formula, space group, case, theory, surface energy [J/m2]
TiPtAl(10-12) surface, P63/mmc, -, DFT-PBEsol, 1.9
BiAsTe3(10-2) surface, P21/m, -, r²SCAN+rVV10, 0.3
Y8Sc7SbO24, P-1, (20-3) surface, DFT-r2SCAN, 1.2
KV3O8, P21/m, (011) surface, r²SCAN+rVV10, 0.5